{"compound": "CaLa2SbN", "space_group": "P4/mmm", "system": "neutral La-on-Ca antisite, 40-atom cell", "method": "HSE", "mean density of states in a window of roughly ±0.4 eV centred on E_F [states/eV per atom]": 0.491}
{"compound": "ScZrTiAl", "space_group": "P4/nmm", "system": "(100) surface, 4.2 Å film", "method": "r²SCAN", "E_vac − E_F [eV]": 3.3}
{"compound": "HfNb₂Ti₃C₆", "space_group": "C2/m", "system": "neutral C vacancy defect (site 2 of 2), 36-atom cell", "method": "r²SCAN", "mean density of states in a window of roughly ±0.4 eV centred on E_F [states/eV per atom]": 0.249}
{"compound": "LaScSe2", "space_group": "R-3m", "system": "(11-20) surface, 11.9 Å film", "method": "HSE12s", "E_vac − E_F [eV]": 2.6}
{"compound": "MgAl₄O₇", "space_group": "C2/c", "system": "neutral Mg self-interstitial, 48-atom cell", "method": "HSE", "greatest distance moved by any host atom [Å]": 0.678}
{"compound": "LaPdIn₄", "space_group": "P2₁/m", "system": "substitutional Ga impurity at the In site (6-fold site), 1 in 16", "method": "GGA-PBEsol", "mean density of states in a window of roughly ±0.4 eV centred on E_F [states/eV per atom]": 0.377}
{"compound": "NbVNi₁₂In₂", "space_group": "I4/mmm", "method": "r²SCAN", "E_f [eV/atom]": -0.2}
{"compound": "Mg₃Au₄Sn", "space_group": "Im3̄m", "system": "substitutional Sb impurity at the Sn site, 1 in 4", "method": "vdW-DF", "remark": "doubtful: it includes the strain energy of another functional's geometry", "substitutional energy [eV]": 0.4}
{"compound": "Pd2NiGe4", "space_group": "R-3m", "system": "(11-20) surface, 3.9 Å film", "method": "GGA-PBEsol", "E_vac − E_F [eV]": 4.8}
{"compound": "TiWAl₆", "space_group": "C2/m", "system": "substitutional Hf impurity at the Ti site, 1 in 6", "method": "SCAN", "remark": "doubtful: it includes the strain energy of another functional's geometry", "substitutional energy [eV]": 0.3}
{"compound": "Sc₃Co₂Zn₃", "space_group": "P6̄2m", "system": "neutral Zn vacancy defect, 24-atom cell, from the pure elements", "method": "GGA-PBEsol", "defect formation energy [eV]": 1.4}
{"compound": "CaAu₆Ge₂", "space_group": "P4/mmm", "system": "neutral Ca self-interstitial, 36-atom cell, from the pure elements", "method": "r²SCAN+rVV10", "defect formation energy [eV]": 0.0}
{"compound": "Y₃ScIn₄", "space_group": "P4/mmm", "method": "HSE", "calculated band-gap energy [eV]": 0.0}
{"compound": "Cd₄Zn₂Se₃Te₃", "space_group": "P3m1", "system": "substitutional In impurity at the Cd site (site 4 of 4), 1 in 12", "method": "GGA-PBEsol", "calculated energy separation between the highest filled and lowest empty states [eV]": 0.000}
{"compound": "LiRhS₂(101̄0)", "space_group": "P3̄m1", "system": "6.2 Å film", "method": "HSE", "conduction band minimum below the vacuum level [eV]": 5.2}
{"compound": "Ca₂MgZnBi₄", "space_group": "I4̄m2", "system": "neutral O in an interstitial position, 32-atom cell, from the pure elements", "method": "GGA-PBEsol", "defect formation energy [eV]": -2.9}